Computed values

According to r2SCAN+rVV10, VPtGa in P6₃/mmc, #194 (remark: not the ground state; doubtful) has an electronic density of states near the Fermi level (within about 0.2 eV) of 1.035 states/eV per atom.